First-principles data

Formula; System; Theory; Remark; Principal ²⁷Al hyperfine value (smallest in size) [MHz]; Principal ²⁷Al hyperfine value (middle in size) [MHz]; Principal ²⁷Al hyperfine value (largest in size) [MHz]
sapphire (alumina); vacant O site complexed with Si incorporated on the Al sublattice, charge 0, spin 1/2, about C1 symmetry, nucleus: Al with 5 O at 1.85 to 2.00 Å, 3.48 Å from the atom with the most spin; HSE06; "this charge is never the stable one; the isotropic part lacks core polarization"; 245; 245; 291
AlN (aluminum nitride); vacant N site complexed with C incorporated on the N sublattice, charge -1, spin 1/2, about Cs symmetry, nucleus: Al with 3 N at 1.90 to 1.95 Å, with the most spin, mean of 2 alike; HSE06; the isotropic part lacks core polarization; 148; 150; 195